With PBEsol on HSE06 geometries, we obtain for a nearest-neighbor C_{N}–C_{N} pair in BN (boron nitride) in #216 (charge -1, spin 1/2, about C2v symmetry, nucleus: B with 1 C at 1.56 Å and 3 N at 1.57 to 1.58 Å, 1.56 Å from the atom with the most spin, mean of 4 alike) an isotropic ¹¹B hyperfine coupling constant of -7.25 MHz, an A_dip(¹¹B) (A∥ = A_iso + 2A_dip) of 0.98 MHz, a C_Q(¹¹B) of -1.64 MHz and a spin density integrated over the atom's Voronoi cell of 0.000 electrons.
With HSE06, we obtain for B on Si's site next to P on Si's site in HfSiO4 in I41/amd (charge +1, spin 1/2, about Cs symmetry, nucleus: B with 4 O at 1.45 to 1.62 Å, part of the defect, 1.62 Å from the atom with the most spin) (remark: in a test radical the isotropic part was over 25% off the all-electron value) an isotropic ¹¹B hyperfine coupling constant of -13.8 MHz and an A_dip(¹¹B) (A∥ = A_iso + 2A_dip) of 2.92 MHz.